Formula  Symmetry  Functional  Result
(101)-oriented NbBO₄ surface  I4₁/amd  PET-MAD  non-dissociative CH₄ adsorption energy for structures optimised and evaluated with a machine-learning interatomic potential -0.20 eV
In₅As₃Se₃  P31m  HSE  calculated energy band gap 1.12 eV